* C3H3N7O3 (P-1): DFT (LDA) (remark: doubtful) conduction-band effective mass 8.89 m_e